compound, space group, case, method, remark, binding energy to the dislocation in charge state -1 (positive = attractive) [eV]
Si, Fd-3m, "Ga on Si's site at the 30° Shockley partial, Burgers vector 1/6⟨112⟩, line along ⟨110⟩, glide plane (111), core structure: glide set, with its core atoms paired along the line, one defect per 15.4 Å of line", r2SCAN, this method missed its lab check, 0.24